Simulation summary

[r²SCAN] Y-doped wurtzite Al0.67Sc0.33N with Y on 16.7% of cation sites, cell relaxed to zero stress, single Al24Sc16Y8N48 SQS, all units switched together via the layered hexagonal phase: Ps along c (ΔP/2) = 91.5 μC cm⁻²
[LDA] ZnO (wurtzite, P6_3mc), (0001) film, +2% biaxial strain, homogeneous polarization switching via the h-BN-like structure: Ps along c (ΔP/2) = 79.4 μC cm⁻²
[r²SCAN] Y-doped wurtzite GaN with Y on 16.7% of cation sites, (0001) film with εxx = εyy = -2% in the film plane, one Ga40Y8N48 SQS supercell, all dipoles reversed together via the layered hexagonal structure: Ps along c (ΔP/2) = 129.5 μC cm⁻²
[PBEsol] Sc-doped wurtzite AlN with Sc on 8.33% of cation sites, (0001) film with εxx = εyy = -2% in the film plane, one Al44Sc4N48 SQS supercell, all dipoles reversed together via the layered hexagonal structure: Ps along c (ΔP/2) = 138.8 μC cm⁻²
[PBEsol] Sc-doped wurtzite AlN with Sc on 16.7% of cation sites, (0001) film with εxx = εyy = +2% in the film plane, one Al40Sc8N48 SQS supercell, all dipoles reversed together via the layered hexagonal structure: Ps along c (ΔP/2) = 110.0 μC cm⁻²
[PBEsol] wurtzite GaN with Sc on 41.7% of the cation sites, (0001) film at -2% biaxial strain, one quasi-random Ga28Sc20N48 cell, uniform polarization reversal through the layered hexagonal structure: Ps along c (ΔP/2) = 122.6 μC cm⁻²
[r²SCAN+rVV10] Y-doped wurtzite AlN with Y on 16.7% of cation sites, (0001) film with εxx = εyy = -2% in the film plane, one Al40Y8N48 SQS supercell, all dipoles reversed together via the layered hexagonal structure: Ps along c (ΔP/2) = 131.0 μC cm⁻², mean anion displacement relative to the cations = 1.245 Å, effective anion charge averaged over the switching path = -2.93 e
[r²SCAN+rVV10] GaN (wurtzite, P6_3mc), (0001) film, +3% biaxial strain, homogeneous polarization switching via the h-BN-like structure: Ps along c (ΔP/2) = 123.4 μC cm⁻², mean anion displacement relative to the cations = 1.186 Å, effective anion charge averaged over the switching path = -3.07 e
[r²SCAN] Sc-doped wurtzite GaN with Sc on 16.7% of cation sites, (0001) film with εxx = εyy = 0% in the film plane, one Ga40Sc8N48 SQS supercell, all dipoles reversed together via the layered hexagonal structure: Ps along c (ΔP/2) = 125.7 μC cm⁻²
[r²SCAN+rVV10] B-doped wurtzite AlN with B on 4.17% of cation sites, (0001) film with εxx = εyy = -2% in the film plane, one Al46B2N48 SQS supercell, all dipoles reversed together via the layered hexagonal structure: Ps along c (ΔP/2) = 146.8 μC cm⁻², mean anion displacement relative to the cations = 1.236 Å, effective anion charge averaged over the switching path = -2.92 e
[PBEsol] wurtzite-type ZnO with Mg substituting 25% of the cations in c-axis-oriented columns, zero stress, Zn36Mg12O48 supercell, homogeneous polarization switching via the layered hexagonal phase: Ps along c (ΔP/2) = 83.5 μC cm⁻²
[r²SCAN] B-doped wurtzite GaN with B on 8.33% of cation sites, (0001) film with εxx = εyy = -1% in the film plane, one Ga44B4N48 SQS supercell, all dipoles reversed together via the layered hexagonal structure: Ps along c (ΔP/2) = 141.4 μC cm⁻²
[PBEsol] Sc-doped wurtzite GaN with Sc on 50% of cation sites, (0001) film with εxx = εyy = 0% in the film plane, one Ga24Sc24N48 SQS supercell, all dipoles reversed together via the layered hexagonal structure: Ps along c (ΔP/2) = 101.0 μC cm⁻²
[r²SCAN+rVV10] hexagonal wurtzite Al0.75Sc0.25N having Mg on 12.5% of its cation sites and compensating vacancies on 4.17% of its N sites, cell relaxed to zero stress, single Al30Sc12Mg6N46 SQS, all units switched together via the layered hexagonal phase: Ps along c (ΔP/2) = 99.2 μC cm⁻², mean anion displacement relative to the cations = 0.981 Å, effective anion charge averaged over the switching path = -3.05 e
[r²SCAN+rVV10] wurtzite Al0.67Sc0.33N with Mg on 6.25% of the cation sites and compensating vacancies on 2.08% of the N sites, stress-free, one quasi-random Al29Sc16Mg3N47 cell, uniform polarization reversal through the layered hexagonal structure: Ps along c (ΔP/2) = 103.2 μC cm⁻², mean anion displacement relative to the cations = 1.009 Å, effective anion charge averaged over the switching path = -3.04 e
[r²SCAN] wurtzite ZnO with Mg on 66.7% of the cation sites, (0001) film at +2% biaxial strain, one quasi-random Mg32Zn16O48 cell, uniform polarization reversal through the layered hexagonal structure: Ps along c (ΔP/2) = 67.6 μC cm⁻²